First-principles data

## orthorhombic Ba2MgCd3Ge4 (No. 21), ε_biax = +1% in the (001) plane, all other strains zero
HSE06 results
calculated electronic band gap: 0.00 eV